DFT results

Bi6HgO4(AsO4)4 (P-1) / r2SCAN meta-GGA / As 4s orbital occupancy per atom: 0.5 / As 4s-band center vs. VBM (occupied states): -8.38 eV / As 4p orbital occupancy per atom: 1.2 / As 4p-band center vs. VBM (occupied states): -4.70 eV / O 2p orbital occupancy per atom: 5.0 / O 2p-band center vs. VBM (occupied states): -2.45 eV
ZrPd2Te3 (P21/m, No. 11) / r2SCAN+rVV10 / Pd 4d orbital occupancy per atom: 9.3 / centre of gravity of the occupied Pd 4d states with respect to the Fermi energy: -3.06 eV / Zr 4d orbital occupancy per atom: 3.0 / centre of gravity of the occupied Zr 4d states with respect to the Fermi energy: -2.31 eV / Te 5s orbital occupancy per atom: 1.8 / centre of gravity of the occupied Te 5s states with respect to the Fermi energy: -11.24 eV
ScNi (Cmcm) / r2SCAN meta-GGA / Sc 3d orbital occupancy per atom: 1.9 / centre of gravity of the occupied Sc 3d states with respect to the Fermi energy: -1.94 eV / Ni 3d orbital occupancy per atom: 8.9 / centre of gravity of the occupied Ni 3d states with respect to the Fermi energy: -1.98 eV
Ga4ZrHf2 (I4/mmm, No. 139) / r2SCAN meta-GGA / Ga 4p orbital occupancy per atom: 2.2 / centre of gravity of the occupied Ga 4p states with respect to the Fermi energy: -3.15 eV